## Al2MnZr (Cmcm)
r2SCAN results
imaginary part of the interband dielectric function at 3 eV: 13
imaginary part of the interband dielectric function at 5 eV: 11